Calculated properties

Calculations on Mo2SeTe3 (P3m1) (uniaxial [0001] strain of -1.6%) with GW (G₀W₀@PBEsol) yield a computed smallest direct gap of 1.094 eV.
With r2SCAN+rVV10, we obtain for Mg3ZnO4 (Pmmm) a computed smallest direct gap of 3.980 eV.